Computed values

HSE06 run on Mg4SnS5 (Immm) finished: formation enthalpy = -1.28 eV per atom
TM run on LiAsCO (Cmcm) (remark: doubtful: it includes the strain energy of another functional's geometry) finished: formation enthalpy = -0.44 eV per atom
HSE06 run on Pb3MgZnTe5 (R3m) finished: formation enthalpy = -0.50 eV per atom
RPA@r2SCAN run on RbNbO3 (R3m) (remark: doubtful: it includes the strain energy of another functional's geometry) finished: formation enthalpy = -2.64 eV per atom
LDA run on MgZrRuRh (F-43m) finished: formation enthalpy = -0.55 eV per atom
revTPSS run on Zr4SeS (P-6m2) finished: formation enthalpy = -1.04 eV per atom
HSE06 run on AgV4GaC2 (P-6m2) finished: formation enthalpy = -0.48 eV per atom
r2SCAN+SOC run on BaAuIn3 (I4mm) finished: formation enthalpy = -0.62 eV per atom
PBEsol run on LaAuSO2 (P2_1) finished: formation enthalpy = -1.47 eV per atom
SevenNet-0 (machine-learned potential) run on Zn3SSeTe (Cm) finished: formation enthalpy = -0.64 eV per atom
PBEsol run on Al2S2Se (I4_1md) finished: formation enthalpy = -0.98 eV per atom
r2SCAN+D4 run on BaSiSe3 (C2/m) finished: formation enthalpy = -1.33 eV per atom